Computed values

Na5HBr3F (Cm)
functional: HSE06 hybrid DFT
theoretical energy band gap: 4.81 eV